strontium ruthenium selenide (SrRu2Se6) (P-31m) | r²SCAN | K0: 77 GPa
Pb5MgSe3S3 (P4/mmm) | PET-MAD-S 1.6 (machine-learned potential) | K0: 49 GPa